Calculated properties

compound, space group, method, shortest Zr nearest-neighbor distance [Å]
ZrSe2 (zirconium diselenide), P21/c, r²SCAN+D3(BJ), 2.630